Simulation summary

According to r2SCAN+rVV10, Sn$_4$OS$_3$ (Pmn2$_1$) has an electrons per atom (filled shells, S 3p) of 4.6 and a band centre from the valence band top (filled shells, S 3p) of -3.34 eV.
At the r2SCAN+rVV10 level, In$_{10}$IrS$_{10}$ (Pbam) shows an electrons per atom (filled shells, In 5s) of 1.1, a band centre from the Fermi level (filled shells, In 5s) of -5.10 eV, an electrons per atom (filled shells, In 5p) of 1.5, an electrons per atom (filled shells, Ir 5d) of 8.1, a band centre from the Fermi level (filled shells, Ir 5d) of -1.95 eV and an electrons per atom (filled shells, S 3p) of 4.6.
According to r2SCAN, Ga13Sn3 (Amm2) has an electrons per atom (filled shells, Ga 4s) of 1.2, a band centre from the Fermi level (filled shells, Ga 4s) of -5.59 eV, an electrons per atom (filled shells, Ga 4p) of 1.9, a band centre from the Fermi level (filled shells, Ga 4p) of -4.11 eV, an electrons per atom (filled shells, Sn 5s) of 1.4 and a band centre from the Fermi level (filled shells, Sn 5s) of -6.52 eV.
At the r2SCAN level, La$_2$Rh$_2$PtSi$_3$ (Amm2) shows an electrons per atom (filled shells, Pt 5d) of 8.9, a band centre from the Fermi level (filled shells, Pt 5d) of -3.85 eV, an electrons per atom (filled shells, Si 3p) of 2.8 and a band centre from the Fermi level (filled shells, Si 3p) of -3.43 eV.
At the r2SCAN+U level, PaNp$_2$O$_6$ (Immm) shows an electrons per atom (filled shells, Np 5f) of 3.9, a band centre from the Fermi level (filled shells, Np 5f) of -1.51 eV, an electrons per atom (filled shells, O 2p) of 4.7 and a band centre from the Fermi level (filled shells, O 2p) of -4.85 eV.
At the r2SCAN level, HfCoBC (P4/nmm) shows an electrons per atom (filled shells, Hf 5d) of 2.7, an electrons per atom (filled shells, Co 3d) of 7.8, a band centre from the Fermi level (filled shells, Co 3d) of -2.01 eV, an electrons per atom (filled shells, B 2p) of 2.6, a band centre from the Fermi level (filled shells, B 2p) of -4.76 eV and an electrons per atom (filled shells, C 2p) of 3.4.
At the r2SCAN level, CrSn$_2$ (Fddd) shows an electrons per atom (filled shells, Cr 3d) of 5.1, a band centre from the Fermi level (filled shells, Cr 3d) of -2.15 eV, an electrons per atom (filled shells, Sn 5s) of 1.6, a band centre from the Fermi level (filled shells, Sn 5s) of -7.14 eV, an electrons per atom (filled shells, Sn 5p) of 2.6 and a band centre from the Fermi level (filled shells, Sn 5p) of -3.32 eV.
At the r2SCAN level, Fe$_3$RhSb$_8$ (P2/m) shows an electrons per atom (filled shells, Sb 5p) of 3.3 and a band centre from the Fermi level (filled shells, Sb 5p) of -3.18 eV.
At the r2SCAN level, ScMg$_2$Au$_4$Zn (R-3m) shows an electrons per atom (filled shells, Sc 3d) of 2.0, a band centre from the Fermi level (filled shells, Sc 3d) of -2.65 eV, an electrons per atom (filled shells, Au 5d) of 9.7, a band centre from the Fermi level (filled shells, Au 5d) of -5.11 eV, an electrons per atom (filled shells, Zn 3d) of 10 and a band centre from the Fermi level (filled shells, Zn 3d) of -7.70 eV.
At the r2SCAN+rVV10 level, SbS$_2$ (C2/m) shows an electrons per atom (filled shells, Sb 5s) of 1.9, a band centre from the valence band top (filled shells, Sb 5s) of -8.35 eV, an electrons per atom (filled shells, Sb 5p) of 2.4, an electrons per atom (filled shells, S 3p) of 4.4 and a band centre from the valence band top (filled shells, S 3p) of -3.26 eV.
According to r2SCAN, Mg$_3$Rh$_2$PtZn$_3$ (P-62m) has an electrons per atom (filled shells, Rh 4d) of 8.9, a band centre from the Fermi level (filled shells, Rh 4d) of -2.10 eV, an electrons per atom (filled shells, Pt 5d) of 9.4, a band centre from the Fermi level (filled shells, Pt 5d) of -3.74 eV, an electrons per atom (filled shells, Zn 3d) of 10 and a band centre from the Fermi level (filled shells, Zn 3d) of -7.33 eV.
At the r2SCAN+rVV10 level, Ba$_2$Sr$_3$CaTe$_6$ (C2/m) shows an electrons per atom (filled shells, Ba 5p) of 6.0, a band centre from the valence band top (filled shells, Ba 5p) of -12.59 eV, an electrons per atom (filled shells, Te 5s) of 1.8, a band centre from the valence band top (filled shells, Te 5s) of -9.61 eV, an electrons per atom (filled shells, Te 5p) of 5.4 and a band centre from the valence band top (filled shells, Te 5p) of -1.23 eV.
According to r2SCAN, LuPt$_2$Si (Pnma) has an electrons per atom (filled shells, Si 3p) of 2.9 and a band centre from the Fermi level (filled shells, Si 3p) of -4.63 eV.
According to r2SCAN, LaZnSbO (P4/nmm) has an electrons per atom (filled shells, La 5d) of 1.4, a band centre from the valence band top (filled shells, La 5d) of -4.42 eV, an electrons per atom (filled shells, La 4f) of 0.2, a band centre from the valence band top (filled shells, La 4f) of -3.47 eV, an electrons per atom (filled shells, Zn 3d) of 10 and a band centre from the valence band top (filled shells, Zn 3d) of -7.79 eV.
At the r2SCAN level, Gd$_4$RhCd (F-43m) shows an electrons per atom (filled shells, Cd 4d) of 9.9 and a band centre from the Fermi level (filled shells, Cd 4d) of -8.83 eV.
At the r2SCAN+rVV10 level, C$_{12}$H$_{10}$O$_2$ (P-1) shows an electrons per atom (filled shells, C 2p) of 2.7, a band centre from the valence band top (filled shells, C 2p) of -4.92 eV, an electrons per atom (filled shells, H 1s) of 0.7, a band centre from the valence band top (filled shells, H 1s) of -5.43 eV, an electrons per atom (filled shells, O 2p) of 4.4 and a band centre from the valence band top (filled shells, O 2p) of -4.26 eV.
According to r2SCAN, MnRhZn$_4$ (Immm) has an electrons per atom (filled shells, Mn 3d) of 5.7, a band centre from the Fermi level (filled shells, Mn 3d) of -3.27 eV, an electrons per atom (filled shells, Rh 4d) of 8.7, a band centre from the Fermi level (filled shells, Rh 4d) of -2.51 eV, an electrons per atom (filled shells, Zn 3d) of 10 and a band centre from the Fermi level (filled shells, Zn 3d) of -7.73 eV.
According to r2SCAN+rVV10, C$_{18}$H$_{17}$N$_3$S$_2$ (P2$_1$) has an electrons per atom (filled shells, S 3p) of 4.1 and a band centre from the valence band top (filled shells, S 3p) of -2.40 eV.
At the r2SCAN level, CdAu$_2$O$_4$ (I4$_1$/a) shows an electrons per atom (filled shells, Cd 4d) of 9.9, a band centre from the valence band top (filled shells, Cd 4d) of -6.67 eV, an electrons per atom (filled shells, Au 5d) of 8.8, a band centre from the valence band top (filled shells, Au 5d) of -4.15 eV, an electrons per atom (filled shells, O 2p) of 5.0 and a band centre from the valence band top (filled shells, O 2p) of -3.29 eV.
According to r2SCAN+rVV10, LiGaP2Se6 (P-31c) has an electrons per atom (filled shells, Ga 4s) of 1.1, a band centre from the valence band top (filled shells, Ga 4s) of -6.64 eV, an electrons per atom (filled shells, Ga 4p) of 1.8, an electrons per atom (filled shells, P 3p) of 3.0, an electrons per atom (filled shells, Se 4p) of 4.4 and a band centre from the valence band top (filled shells, Se 4p) of -2.32 eV.
At the r2SCAN level, BaTcH$_9$ (P6$_3$/mmc) shows an electrons per atom (filled shells, Ba 5p) of 6.0, a band centre from the valence band top (filled shells, Ba 5p) of -10.98 eV, an electrons per atom (filled shells, Tc 4d) of 6.1, a band centre from the valence band top (filled shells, Tc 4d) of -1.82 eV, an electrons per atom (filled shells, H 1s) of 1.2 and a band centre from the valence band top (filled shells, H 1s) of -1.77 eV.
At the r2SCAN level, Mg$_2$Pd$_5$Au (Pbam) shows an electrons per atom (filled shells, Pd 4d) of 9.5, a band centre from the Fermi level (filled shells, Pd 4d) of -2.44 eV, an electrons per atom (filled shells, Au 5d) of 9.8 and a band centre from the Fermi level (filled shells, Au 5d) of -4.45 eV.
At the r2SCAN level, Fe$_4$CoB$_2$P (I4/mcm) shows an electrons per atom (filled shells, Fe 3d) of 6.8, a band centre from the Fermi level (filled shells, Fe 3d) of -2.87 eV, an electrons per atom (filled shells, Co 3d) of 7.8, a band centre from the Fermi level (filled shells, Co 3d) of -2.69 eV, an electrons per atom (filled shells, B 2p) of 2.8 and a band centre from the Fermi level (filled shells, B 2p) of -5.13 eV.
According to r2SCAN+rVV10, C$_9$H$_3$N$_3$ (C2/c) has an electrons per atom (filled shells, C 2p) of 2.7, a band centre from the valence band top (filled shells, C 2p) of -3.48 eV, an electrons per atom (filled shells, H 1s) of 0.7, a band centre from the valence band top (filled shells, H 1s) of -6.63 eV, an electrons per atom (filled shells, N 2p) of 3.6 and a band centre from the valence band top (filled shells, N 2p) of -3.04 eV.
According to r2SCAN, K4BaSi3O9 (Ama2) has an electrons per atom (filled shells, K 3p) of 6.0, a band centre from the valence band top (filled shells, K 3p) of -11.73 eV, an electrons per atom (filled shells, Ba 5p) of 5.9, a band centre from the valence band top (filled shells, Ba 5p) of -10.13 eV, an electrons per atom (filled shells, Si 3p) of 1.0 and a band centre from the valence band top (filled shells, Si 3p) of -3.86 eV.
At the r2SCAN level, BiSb$_3$O$_9$ (P2$_1$/m) shows an electrons per atom (filled shells, Sb 5p) of 1.1, a band centre from the valence band top (filled shells, Sb 5p) of -5.05 eV, an electrons per atom (filled shells, O 2p) of 5.0 and a band centre from the valence band top (filled shells, O 2p) of -2.70 eV.
According to r2SCAN, NbPd$_4$Pt$_4$ (I4/mmm) has an electrons per atom (filled shells, Nb 4d) of 3.9, a band centre from the Fermi level (filled shells, Nb 4d) of -3.68 eV, an electrons per atom (filled shells, Pd 4d) of 9.2, a band centre from the Fermi level (filled shells, Pd 4d) of -2.90 eV, an electrons per atom (filled shells, Pt 5d) of 8.9 and a band centre from the Fermi level (filled shells, Pt 5d) of -3.37 eV.
According to r2SCAN, LaPd$_2$Ge$_2$ (I4/mmm) has an electrons per atom (filled shells, La 5d) of 2.0, a band centre from the Fermi level (filled shells, La 5d) of -2.39 eV, an electrons per atom (filled shells, La 4f) of 0.2, a band centre from the Fermi level (filled shells, La 4f) of -2.10 eV, an electrons per atom (filled shells, Pd 4d) of 9.3 and a band centre from the Fermi level (filled shells, Pd 4d) of -3.34 eV.
According to r2SCAN+rVV10, LuAgTe$_2$ (P-42$_1$m) has an electrons per atom (filled shells, Ag 4d) of 9.9, a band centre from the valence band top (filled shells, Ag 4d) of -4.25 eV, an electrons per atom (filled shells, Lu 5d) of 2.0, an electrons per atom (filled shells, Lu 4f) of 14, a band centre from the valence band top (filled shells, Lu 4f) of -5.57 eV and an electrons per atom (filled shells, Te 5s) of 1.7.
At the r2SCAN+rVV10 level, C$_{30}$H$_{28}$Cu$_2$N$_6$O$_{12}$ (P-1) shows an electrons per atom (filled shells, C 2p) of 2.6, a band centre from the valence band top (filled shells, C 2p) of -5.61 eV, an electrons per atom (filled shells, O 2p) of 4.8 and a band centre from the valence band top (filled shells, O 2p) of -3.86 eV.
According to r2SCAN, AlSnAsO$_6$ (P-31c) has an electrons per atom (filled shells, Al 3p) of 0.6, a band centre from the valence band top (filled shells, Al 3p) of -3.86 eV, an electrons per atom (filled shells, Sn 5s) of 0.7, a band centre from the valence band top (filled shells, Sn 5s) of -6.94 eV, an electrons per atom (filled shells, Sn 5p) of 0.9 and a band centre from the valence band top (filled shells, Sn 5p) of -4.50 eV.
At the r2SCAN level, Sr$_2$PbHfO$_6$ (P2$_1$/c) shows an electrons per atom (filled shells, Pb 6s) of 0.9, a band centre from the valence band top (filled shells, Pb 6s) of -6.72 eV, an electrons per atom (filled shells, Pb 6p) of 0.9, a band centre from the valence band top (filled shells, Pb 6p) of -3.24 eV, an electrons per atom (filled shells, Hf 5d) of 1.8 and a band centre from the valence band top (filled shells, Hf 5d) of -2.48 eV.